Simulation summary

Compound, System, Theory, Remark, Result
Mo2N (fcc metal with ordered N in half of its octahedral holes)(001) / fcc Rh(111) junction, "stack order bottom → top, 5:15 coincidence-lattice match, strained by at most 1.9%, twist angle 4° between consecutive crystals' close-packed rows", DFT-PBEsol, the same calculation in r2SCAN missed its lab check; an idealized interface, work of adhesion between Mo2N (bottom) and Rh (top) 3.74 J/m^2
fcc Ag(111) / bcc W(110) junction, "ordered bottom → top, 14:15 lateral supercell, strained ≤1.6%, close-packed directions in parallel", DFT-r2SCAN, this method missed its lab check; an idealized interface, work of adhesion between the lower Ag and the upper W 2.66 J/m^2